Computed values

OFR2 gives YCu2GeP (No. 107) (constrained to the YRu2GeP lattice) (remark: doubtful) a density of states within about 0.2 eV of the Fermi energy of 0.396 states/eV per atom.
LAK gives Mo2VSi2 (P4/mbm) (-1.2% biaxial strain in the (001) plane) a density of states within about 0.2 eV of the Fermi energy of 0.650 states/eV per atom.
r2SCAN gives TiCuFeAl (No. 216) a density of states within about 0.2 eV of the Fermi energy of 0.752 states/eV per atom, a mean Fermi velocity ⟨vF⟩ of 3.362 10⁵ m/s, a polycrystalline shear modulus in the Voigt-Reuss-Hill approximation of 75.21 GPa, a Young's modulus (Voigt–Reuss–Hill average) of 197.2 GPa, a c11 of 228.5 GPa and a c12 of 146.2 GPa.
LDA gives HfPdP (No. 189) a density of states within about 0.2 eV of the Fermi energy of 0.542 states/eV per atom.